First-principles data

the reaction Ru(C2H5)Cp(CO)2* → Ru(CH3CH)Cp(CO)2* + H* on Ru(10-15) precovered with 8.9 CO per nm² (1.69 nm² cell) was studied in RPBE//rev-vdW-DF2 (remark: the reactant is unbound in this method, so this means little; the top lies below the separated reactants or products), where its activation barrier from the adsorbed reactant equals -0.25 eV.
the reaction MoO2(acac)2* → MoO2(CH3C(O)CHC(CH2)O)(acac)* + H* on Mo(321) precovered with 7.8 O per nm² (1.67 nm² cell, acac: acetylacetonate) was studied in r2SCAN+rVV10//rev-vdW-DF2 (remark: the same calculation in rev-vdW-DF2 missed its lab check on clean surfaces' barriers), where its activation barrier from the adsorbed reactant equals 0.49 eV and its energy of the transition state relative to the gas-phase reactant equals -3.85 eV.
the reaction CH3C(N)NCH2O* → CH3C(N)NCH2* + O* on Cu(111) was studied in optB88-vdW//rev-vdW-DF2 (remark: the same calculation in rev-vdW-DF2 missed its lab check), where its activation barrier from the adsorbed reactant equals 0.61 eV.
Within r2SCAN+rVV10//rev-vdW-DF2, the reaction MoH2Cp2* → MoHCp2* + H* on Si-terminated tetragonal MoSi2(112) precovered with 3.0 (Cp) per nm² (periodic surface cell of 1.65 square nanometres) (remark: the same calculation in rev-vdW-DF2 missed its lab check on clean surfaces' barriers; the search may have missed a lower arrangement of the layer) is found to have an activation barrier from the adsorbed reactant of 0.74 eV.
Within optB88-vdW//rev-vdW-DF2, the reaction Cu(CH3C(O)CHC(CH2)O)(acac)* → Cu(acac)* + CH3C(O)CHC(CH2)O* on Al/Cu-terminated θ-CuAl2(101) (acac: acetylacetonate) (remark: the same calculation in rev-vdW-DF2 missed its lab check; the saddle has no imaginary mode on a rigid slab; further bonds break past the saddle) is found to have an activation barrier from the adsorbed reactant of 0.00 eV.
the dissociation of adsorbed Co(CO)3(NO) into adsorbed Co(CO)3 and NO on the Co/Si-terminated CoSi(100) surface bearing 5.1 CH3 per nm² (periodic surface cell of 1.17 square nanometres) was studied in optB88-vdW//rev-vdW-DF2 (remark: the same calculation in rev-vdW-DF2 missed its lab check on clean surfaces' barriers; the surface itself rearranges; the layer rearranges into a higher form than its reference, and a lower one may exist; an adsorbed state may be short-lived; the barrier may be too high, as the path starts above the reactants' lowest state; the saddle has no imaginary mode on a rigid slab; further bonds break past the saddle), where its activation barrier from the adsorbed reactant equals 0.45 eV.
Within optB88-vdW//rev-vdW-DF2, the reaction SiCl* → Cl* + Si* on Si-terminated NbSi2(10-12) precovered with 3.9 N per nm² (periodic surface cell of 1.53 square nanometres) (remark: the same calculation in rev-vdW-DF2 missed its lab check on clean surfaces' barriers; the surface itself rearranges; the layer has a lower arrangement that the search missed; the search may have missed a lower arrangement of the layer) is found to have an activation barrier from the adsorbed reactant of 0.41 eV.
Within rev-vdW-DF2, SiH2OC(CH3)(CHC(CH3)(O))* → SiHOC(CH3)(CHC(CH3)(O))* + H* on Co(0001) (remark: this method missed its lab check; the barrier may be far too high, as the path may not begin at the reactant's lowest pose) is found to have an activation barrier from the adsorbed reactant of 0.27 eV.
Within rev-vdW-DF2, the reaction Rh(EtCp)(cod)* → Rh(EtCp)* + cod* on Rh(211) precovered with 7.9 NH per nm² (1.78 nm² cell, cod: 1,5-cyclooctadiene) (remark: this method missed its lab check on clean surfaces' barriers; DFT didn't follow the whole path) is found to have an activation barrier from the adsorbed reactant of 1.83 eV and an energy of the transition state relative to the gas-phase reactant of 0.86 eV.
Within RPBE//rev-vdW-DF2, the reaction cyclo[C(O)CCH2CH2CHCCH2CH2]* → cyclo[C(O)CCHCH2CHCCH2CH2]* + H* on Pt(111) is found to have an activation barrier from the adsorbed reactant of 0.58 eV.
the elementary step SiF2I2* + * → SiFI2* + F* on Mo5Si3(110) with Si termination was studied in rev-vdW-DF2 (remark: this method missed its lab check; the path may rise further; only an estimate, as no saddle converged), where its activation barrier from the adsorbed reactant equals 0.09 eV and its energy of the transition state relative to the gas-phase reactant equals -0.49 eV.
SiI3N(CH3)2(a) → SiI2N(CH3)2(a) + I(a) on Ti5Si3(0001)-Si/Ti was studied in RPBE//rev-vdW-DF2 (remark: the program warned about an electronic state; it probably has a faster way to split; the saddle is mainly another motion than the bond's breaking), where its activation barrier from the adsorbed reactant equals 0.07 eV and its energy of the transition state relative to the gas-phase reactant equals -0.15 eV.
Within r2SCAN+rVV10//rev-vdW-DF2, the NiSi(010) surface step SiH3I(ad) → SiH3(ad) + I(ad) (Ni/Si-terminated, cell edges b < a < c) (remark: the same calculation in rev-vdW-DF2 missed its lab check; it probably has a faster way to split; the top lies below the separated reactants or products) is found to have an activation barrier from the adsorbed reactant of -0.01 eV and an energy of the transition state relative to the gas-phase reactant of -1.37 eV.
the reaction Si2Cl6* → SiCl2SiCl3* + Cl* on Ni-terminated δ-Ni2Si(100) (axes b < a < c) precovered with 13.4 Si per nm² (1.05 nm² cell) was studied in RPBE//rev-vdW-DF2 (remark: the saddle is mainly another motion than the bond's breaking; the reactant is unbound in this method, so this means little), where its activation barrier from the adsorbed reactant equals 0.85 eV.
the reaction Al(CH3CH(CH2)CH3)3* → Al(CH3CH(CH2)CH3)2* + CH3CH(CH2)CH3* on Al/Sc-terminated Al3Sc(111) precovered with 5.4 I per nm² (periodic surface cell of 2.03 square nanometres) was studied in optB88-vdW//rev-vdW-DF2 (remark: the same calculation in rev-vdW-DF2 missed its lab check on clean surfaces' barriers; the saddle has no imaginary mode on a rigid slab), where its activation barrier from the adsorbed reactant equals 0.97 eV.
the reaction Al(Me-amd)Cl2* → Al(Me-amd)Cl* + Cl* on Al/Cu-terminated η2-CuAl(001) (axes b < c < a) (Me-amd: N,N'-dimethylacetamidinate) was studied in optB88-vdW//rev-vdW-DF2 (remark: the same calculation in rev-vdW-DF2 missed its lab check), where its activation barrier from the adsorbed reactant equals 0.23 eV and its energy of the transition state relative to the gas-phase reactant equals -1.95 eV.
Within rev-vdW-DF2, the reaction CH* → C* + H* on Sc/Si-terminated ScSi(010) (axes c < a < b) (remark: this method missed its lab check) is found to have an activation barrier from the adsorbed reactant of 1.23 eV.
Within r2SCAN+rVV10//rev-vdW-DF2, the reaction Zr(CH3)* → Zr(CH2)* + H* on Al-terminated D023-ZrAl3(110) (remark: the same calculation in rev-vdW-DF2 missed its lab check; the barrier may be too low, as DFT didn't follow the whole path) is found to have an activation barrier from the adsorbed reactant of 0.89 eV.
Within r2SCAN+rVV10//rev-vdW-DF2, the reaction CH3C(C)C(C)CH3* → 2 CH3CC* on Ru/Si-terminated CsCl-type RuSi(110) precovered with 14.4 Si per nm² (periodic surface cell of 0.97 square nanometres) (remark: the same calculation in rev-vdW-DF2 missed its lab check on clean surfaces' barriers; the surface itself rearranges; the layer rearranges into a higher form than its reference, and a lower one may exist; the barrier may be too low, as DFT didn't follow the whole path) is found to have an activation barrier from the adsorbed reactant of 3.67 eV.
the reaction Ti(N(CH3)2)2Cl2* → Ti(N(CH3)2)2Cl* + Cl* on Al-terminated γ-TiAl(110) precovered with 6.6 H per nm² (periodic surface cell of 1.37 square nanometres) was studied in optB88-vdW//rev-vdW-DF2 (remark: the same calculation in rev-vdW-DF2 missed its lab check on clean surfaces' barriers; the layer rearranges into a lower form than its reference; counts from the reactant's rearranged layer), where its activation barrier from the adsorbed reactant equals 0.54 eV.
H transfer from adsorbed H2O2 to the surface, leaving adsorbed OOH, on Ir(111) already bearing 1.9 MeCp ligands per square nanometer (periodic surface cell of 1.61 square nanometres) was studied in optB88-vdW//rev-vdW-DF2 (remark: the same calculation in rev-vdW-DF2 missed its lab check on clean surfaces' barriers), where its activation barrier from the adsorbed reactant equals 0.43 eV.
Within rev-vdW-DF2, CHNH2(a) → CNH2(a) + H(a) on RuAl(110)-Al/Ru (remark: this method missed its lab check) is found to have an activation barrier from the adsorbed reactant of 0.33 eV.
H2* → 2 H* on the (110) facet of NiAl, Al/Ni-terminated and precovered with 4.3 N(CH3)2 per nm² (periodic surface cell of 0.94 square nanometres) was studied in RPBE//rev-vdW-DF2 (remark: the barrier may be far too high, as the path may not begin at the reactant's lowest pose), where its activation barrier from the adsorbed reactant equals 0.59 eV, its reverse activation barrier from the separately adsorbed products equals 1.14 eV and its energy of the transition state less that on the clean surface, both relative to the gas equals 0.22 eV.
Within RPBE//rev-vdW-DF2, SiIOC(CH3)(CHC(CH3)(O))* → acac* + SiI* on Co/Si-terminated CoSi2(110) (acac: acetylacetonate) (remark: the saddle has no imaginary mode on a rigid slab; the surface itself rearranges; the barrier may be too low, as DFT didn't follow the whole path) is found to have an activation barrier from the adsorbed reactant of 0.32 eV.
Within optB88-vdW//rev-vdW-DF2, the reaction Rh(CH2CHCH2)(CO)2* → Rh(CH2CHCH)(CO)2* + H* on Si-terminated MnP-type RhSi(011) (axes b < a < c) precovered with 12.6 H per nm² (periodic surface cell of 1.58 square nanometres) (remark: the same calculation in rev-vdW-DF2 missed its lab check on clean surfaces' barriers; the layer rearranges into a higher form than its reference, and a lower one may exist) is found to have an activation barrier from the adsorbed reactant of 2.01 eV, an energy of the transition state relative to the gas-phase reactant of 0.52 eV and an energy of the transition state less that on the clean surface, both relative to the gas of 1.85 eV.
the reaction cyclo[CH2CHCHCHCHCH]* → C6H6* + H* on Si/Ti-terminated C54-TiSi2(131) (axes a < b < c) was studied in RPBE//rev-vdW-DF2, where its activation barrier from the adsorbed reactant equals 0.62 eV.
Within r2SCAN+rVV10//rev-vdW-DF2, TaF5(ads) → TaF4(ads) + F(ads) on TaSi2(10-12) (Si termination, Si precoverage 15.7 nm⁻²) (periodic surface cell of 1.53 square nanometres) (remark: the same calculation in rev-vdW-DF2 missed its lab check on clean surfaces' barriers; the surface itself rearranges; the layer rearranges into a lower form than its reference; an adsorbed state may be short-lived; the layer has a lower arrangement that the search missed; the layer is metastable) is found to have an activation barrier from the adsorbed reactant of 0.12 eV.
Within r2SCAN+rVV10//rev-vdW-DF2, the reaction TaH(NH2)Cp2* → TaHCp2* + NH2* on N-terminated ε-TaN(10-11) (remark: the same calculation in rev-vdW-DF2 missed its lab check; an adsorbate's ring lies on the surface, and has nearly left its metal) is found to have an activation barrier from the adsorbed reactant of 1.19 eV.
the reaction Si2Cl6* → SiCl2SiCl3* + Cl* on Si-terminated IrSi(011) (axes b < a < c) precovered with 5.1 F per nm² (1.57 nm² cell) was studied in RPBE//rev-vdW-DF2 (remark: the saddle has no imaginary mode on a rigid slab; the reactant is unbound in this method, so this means little), where its activation barrier from the adsorbed reactant equals 2.38 eV.
Within optB88-vdW//rev-vdW-DF2, the reaction Al(CH2CHCH2)(CH3)2* → Al(CH2CHCH2)(CH3)* + CH3* on Al-terminated Ni2Al3(10-11) (remark: the same calculation in rev-vdW-DF2 missed its lab check) is found to have an activation barrier from the adsorbed reactant of 0.38 eV and an energy of the transition state relative to the gas-phase reactant of -1.90 eV.
the reaction SiHCl3* → SiHCl2* + Cl* on Si-terminated NiSi2(111) precovered with 5.2 CH2CHCH2 per nm² (1.15 nm² cell) was studied in rev-vdW-DF2 (remark: this method missed its lab check on clean surfaces' barriers; the surface itself rearranges; the layer has a lower arrangement that the search missed; the search may have missed a lower arrangement of the layer; the barrier may be too low, as DFT didn't follow the whole path), where its activation barrier from the adsorbed reactant equals 2.12 eV and its reverse activation barrier from the separately adsorbed products equals 1.98 eV.